DFT results

strontium zinc platinum oxide (SrZnPtO4) (space group P2/m) / r2SCAN meta-GGA / average ε_∞: 4.444 / orientationally averaged refractive index in the long-wavelength limit: 2.108
GaAlP2 (space group C2/m) / AK13 / average ε_∞: 8.768 / orientationally averaged refractive index in the long-wavelength limit: 2.961
calcium aluminum telluride (Ca3Al2Te6) (space group R3), -3% biaxial strain in (0001), no Poisson relaxation / DFT (PBEsol) (remark: doubtful) / average ε_∞: 7.581 / orientationally averaged refractive index in the long-wavelength limit: 2.753
lithium niobium oxide (Li3NbO4) (space group I4/mmm), +0.75% (110) biaxial strain / DFT (PBEsol) (remark: doubtful) / average ε_∞: 4.910 / orientationally averaged refractive index in the long-wavelength limit: 2.216
K3AuSeS (space group R3c) / SOGGA11 / average ε_∞: 3.367 / orientationally averaged refractive index in the long-wavelength limit: 1.835 / optical anisotropy Δn (n_e − n_o): 0.297
Ba3Sr3P3ICl2 (space group Cm) / DFT (PBEsol) (remark: doubtful) / average ε_∞: 5.863 / orientationally averaged refractive index in the long-wavelength limit: 2.421
NaAgF4 (space group I4/mcm) / r2SCAN meta-GGA / average ε_∞: 2.680 / orientationally averaged refractive index in the long-wavelength limit: 1.637
Li3NbSeTe3 (space group R3m) / r2SCAN meta-GGA (remark: doubtful) / average ε_∞: 9.064 / orientationally averaged refractive index in the long-wavelength limit: 3.011